monoclinic HfO2 (P21/c), selenium incorporated on the oxygen sublattice, charge -1, spin 1/2, on the O site with 3 Hf at a mean 2.08 Å, about C1 symmetry, nucleus: O with 3 Hf at 2.03 to 2.18 Å, 2.18 Å from the atom with the most spin
functional: HSE06
principal ¹⁷O hyperfine value (smallest in size): -0.04 MHz
principal ¹⁷O hyperfine value (middle in size): -1.02 MHz
principal ¹⁷O hyperfine value (largest in size): -7.60 MHz
core-polarization part of the isotropic ¹⁷O hyperfine coupling: 0.62 MHz